Ta2WMoAl12 (Pmmm) (+3% shear strain between [001] and [010]) was studied in DFT (PBEsol), where its strain energy equals 4.559 meV atom⁻¹ and its shearing stress equals 3.201 GPa.
stannite Cu2CdSnSe4 (I-42m) (-2.4% biaxial strain in the (001) plane, other dimensions held) was studied in PET-OMAD-S (machine-learned potential), where its strain energy equals 11.77 meV atom⁻¹ and its average in-plane stress (σxx + σyy)/2 (tensile > 0) equals -3.476 GPa.
SrSbSe2F (P4/nmm, No. 129) (-1.2% biaxial strain in the (001) plane) was studied in SevenNet-l3i5+D3(BJ) (machine-learned potential), where its strain energy equals 2.562 meV atom⁻¹ and its average in-plane stress (σxx + σyy)/2 (tensile > 0) equals -1.472 GPa.
Within r2SCAN meta-GGA, rhombohedral BaTiO3 (R3m, No. 160) (-1.5% uniaxial strain along [0001]) is found to have a strain energy of 2.240 meV atom⁻¹ and a σ (uniaxial, tension positive) of -3.741 GPa.
Within PET-OMat-S (machine-learned potential), a two-dimensional crystal of MoReS2Se2 (-1.6% biaxial strain in its plane) is found to have a strain energy of 5.610 meV atom⁻¹ and an average in-plane stress σ2D (+ tensile, − compressive) of -1.997 N/m.
PbSiGe2 (P-4m2) (+2.4% uniaxial strain along [100]) was studied in PET-OMat-S (machine-learned potential), where its strain energy equals 2.882 meV atom⁻¹ and its σ (uniaxial, tension positive) equals 1.477 GPa.
InAlN2 (R-3m, No. 166) (+1% biaxial strain in the (0001) plane) was studied in optB88-vdW, where its strain energy equals 3.019 meV atom⁻¹ and its average in-plane stress (σxx + σyy)/2 (tensile > 0) equals 4.331 GPa.
Within SevenNet-l3i5+D3(BJ) (machine-learned potential), BaSrTi2O6 (Amm2, No. 38) (+2.4% biaxial strain in the (001) plane) is found to have a strain energy of 13.96 meV atom⁻¹ and an average in-plane stress (σxx + σyy)/2 (tensile > 0) of 7.120 GPa.
Within GFN1-xTB (tight binding), wurtzite InN (P63mc) (-1.5% biaxial strain in the (10-10) plane) is found to have a strain energy of 3.136 meV atom⁻¹ and an average in-plane stress (σxx + σyy)/2 (tensile > 0) of -1.946 GPa.
Within SevenNet-l3i5+D3(BJ) (machine-learned potential), LiCd5O3F5 (R3m, No. 160) (-0.5% biaxial strain in the (0001) plane) is found to have a strain energy of 0.252 meV atom⁻¹ and an average in-plane stress (σxx + σyy)/2 (tensile > 0) of -0.532 GPa.
Within MACE-MPA-0 (machine-learned potential), InAuAl2P4 (Pmm2, No. 25) (-2.4% uniaxial strain along [010]) is found to have a strain energy of 2.849 meV atom⁻¹ and a σ (uniaxial, tension positive) of -1.671 GPa.
ScAlO3 (R3c, No. 161) (+3% biaxial strain in the (0001) plane) was studied in DFT (PBE), where its strain energy equals 24.48 meV atom⁻¹ and its average in-plane stress (σxx + σyy)/2 (tensile > 0) equals 12.53 GPa.